Computed values

crystal  space group  method  absorption threshold for vertical transitions at α = 1 μm⁻¹ [eV]  theoretical energy difference ΔE (absorption onset minus band gap) [eV]  absorption threshold for vertical transitions at α = 10 μm⁻¹ [eV]  α$_{dir}$(589 nm) [per μm]  ideal solar cell efficiency η (thickness L = 0.5 μm, direct absorption) [%]
orthorhombic (NH$_4$)$_2$VOF$_4$  Pna2$_1$, orthorhombic  r2SCAN+U+rVV10 shifted to the HSE06 gap  4.28  0.18  6.63  0.00  0.0
monoclinic potassium protactinium fluoride (K$_2$PaF$_7$)  C2/c, monoclinic  r2SCAN shifted to the HSE06 gap + SOC  6.05  0.01  6.36  0.00  0.0